## Cs$_{3}$SbO$_{4}$ (P$\bar{4}$3m)
r²SCAN results
E$_{form}$: -1.62 eV per atom

## ThSnS3 (Pnma)
r²SCAN+rVV10 results
E$_{form}$: -1.48 eV per atom